DFT results

At the PBEsol level, a sheet of CdI2 (+0.8% biaxial strain in its plane) shows a VBM depth below vacuum of 6.35 eV.
At the PBE level, a sheet of Hf₂ZrS₃Se₃ (uniaxial strain of +0.5% parallel to the shortest primitive vector) shows a VBM depth below vacuum of 5.72 eV.